First-principles data

1. MnCuCaTe3 in P2_1/m: r2SCAN+rVV10 states at Fermi level with spin-orbit coupling 0.36 per eV per atom
2. Zr2IrSi in P21/m: DFT-r2SCAN states at Fermi level with spin-orbit coupling 0.79 per eV per atom, cohesive energy with spin-orbit coupling 6.50 eV/atom
3. ordered NbW1.5Mo1.5 in Immm: DFT-r2SCAN states at Fermi level with spin-orbit coupling 0.42 per eV per atom
4. AgPt12Rh5 in C2/m: DFT-r2SCAN states at Fermi level with spin-orbit coupling 1.26 per eV per atom
5. Sn2Ga2In5 in C2/m: DFT-r2SCAN states at Fermi level with spin-orbit coupling 0.33 per eV per atom
6. CsYPtTe3 in P21/m: r2SCAN+rVV10 states at Fermi level with spin-orbit coupling 0.05 per eV per atom
7. Pa4CrO10 in P-1: DFT-r2SCAN states at Fermi level with spin-orbit coupling 0.64 per eV per atom
8. Bi2VHf4 in I4/mcm: DFT-r2SCAN states at Fermi level with spin-orbit coupling 0.71 per eV per atom
9. La6Ge2Sb3Te in C2/m: r2SCAN+rVV10 states at Fermi level with spin-orbit coupling 0.47 per eV per atom
10. TiSc3Na3Te8 in R-3m: r2SCAN+rVV10 states at Fermi level with spin-orbit coupling 0.10 per eV per atom
11. Na2I3Br6 in C2/c: r2SCAN+rVV10 states at Fermi level with spin-orbit coupling 0.34 per eV per atom
12. K3PaPu2Se6 in C2/m: r2SCAN+rVV10 states at Fermi level with spin-orbit coupling 0.76 per eV per atom